Simulation summary

formula & symmetry & functional & mean distance from the B site to its 4 nearest neighbours [Å] \\
\hline
monoclinic In$_7$BP$_6$As$_2$ & Pm & LDA & 2.167 \\
Sb2BP2As & Cm & PBE+D3(BJ) & 2.019 \\
monoclinic In$_3$BAl$_2$N$_6$ & Cm & GGA-PBE & 1.744 \\
monoclinic BAl$_2$AsSb$_2$ & Cm & GGA-PBEsol & 2.267 \\
B6AlSb7 & Cm & GGA-PBE & 2.313 \\
monoclinic Ga$_2$BAs$_2$Sb & Cm & GGA-PBE & 2.229 \\
monoclinic In$_3$BP$_2$As$_2$ & Cm & GGA-PBE & 2.171 \\
monoclinic B$_3$PAsSb & Cm & GGA-PBEsol & 2.097 \\